Calculations on GaAs (F-43m) with a substitutional zinc concentration of 1.4×10²¹ cm⁻³ (6.25% of the gallium sublattice) (periodic neutral impurities, r2SCAN lattice of the undoped host, spin-orbit coupling neglected) with TASK on r2SCAN geometries (remark: the same calculation in HSE06 missed its lab check) yield an energy upshift ΔE of the fundamental absorption edge of 0.616 eV, a hole optical effective mass of 0.430 m0 and an unscreened plasma energy ħω_p of 2.10 eV. With optB88-vdW//rev-vdW-DF2, we obtain for atomic oxygen adsorbed on molybdenum (110) with N(CH3)2 preadsorbed at 4.5 per nm² (A = 1.12 nm²) (remark: the same calculation in rev-vdW-DF2 missed its lab check on clean surfaces) a formation energy (reference species: H2O(g), H2(g)) of -1.79 eV and a change in E_ads with respect to the pristine surface (positive = less strongly bound) of 0.12 eV. With ωB97M-V//PBE0-D3(BJ), we obtain for the gas-phase reaction VO(OiPr)3 + H2O → VO(OH)(OiPr)2 + iPrOH (remark: not checked against measurements; the barrier from the reactants' complex may be much higher) a one-step barrier height in enthalpy at 298 K with respect to the free reactants of 47.8 kJ/mol, a one-step Gibbs activation energy at 298 K and 1 bar with respect to the free reactants of 90 kJ/mol, a one-step Gibbs activation energy at 500 K and 1 bar with respect to the free reactants of 120 kJ/mol and a one-step Gibbs activation energy at 700 K and 1 bar with respect to the free reactants of 149 kJ/mol. Calculations on the reaction Si3H8 → Si2H5* + SiH3* on clean p(2×2)-reconstructed Si(100) surface with asymmetric dimers (supercell area of 1.18 nm²) with r2SCAN+rVV10 (remark: this method missed its lab check on barriers; a higher saddle may lie on the way; a lower path may exist) yield an ETS relative to the separated reactants of -0.79 eV and a highest barrier measured from an on-path minimum of 1.67 eV.